DFT results

1. Cd2ZnS3 [P63mc]: PET-MAD-S 1.6 (machine-learned potential) ΔE_f -0.87 eV per atom
2. VNbC2 [R-3m]: PET-OMat-S (machine-learned potential) ΔE_f -0.45 eV per atom
3. Zr2Mo3Ir [R-3m]: PBEsol ΔE_f -0.33 eV per atom
4. ZnGePAs [I212121]: PET-OMAD-S (machine-learned potential) ΔE_f -0.16 eV per atom
5. AuIn5S4Se4 [P-42m]: PET-OMat-S (machine-learned potential) ΔE_f -0.48 eV per atom
6. Sc3Bi2Se [Immm]: r2SCAN+SOC ΔE_f -1.13 eV per atom
7. Ca4SnAs [P4/mmm]: PBEsol ΔE_f -0.79 eV per atom
8. HfAuAgZn [F-43m]: SCAN ΔE_f -0.35 eV per atom
9. Cs2LiAlF6 [P-3m1]: optB88-vdW ΔE_f -3.53 eV per atom
10. GaBPSb [I212121]: MS-PBEl ΔE_f 0.02 eV per atom
11. Rb2LiIrI2Br4 [C2/m]: PBEsol ΔE_f -1.21 eV per atom
12. W3VSe4Te4 [Pmm2]: rev-vdW-DF2 (remark: doubtful: it includes the strain energy of another functional's geometry) ΔE_f -0.29 eV per atom
13. In2AlGaTe4 [C2]: r2SCAN ΔE_f -0.36 eV per atom
14. SrLa [P-6m2]: PET-OMat-S (machine-learned potential) ΔE_f 0.15 eV per atom
15. Y2Cu2Te [P-6m2]: HSE06 ΔE_f -0.78 eV per atom
16. MgHg7SSe7 [P3m1]: optB88-vdW (remark: doubtful: it includes the strain energy of another functional's geometry) ΔE_f -0.26 eV per atom